First-principles data

We ran MACE-MPA-0 (machine-learned potential) on InAlGe2O7 (space group Imma, orthorhombic) (remark: doubtful: the cell and its end members may not have kept one structure) and found that its energy of mixing from In2Ge2O7 and Al2Ge2O7 in the Fd-3m structure is 1.215 meV/atom.